{"formula": "InGaAlAs3", "case": "(010) film, about 10 Å thick ({100} on the underlying tetragonal axes), with P for the outermost As", "xc": "PBE+D3", "valence band maximum below the vacuum level [eV]": 5.10}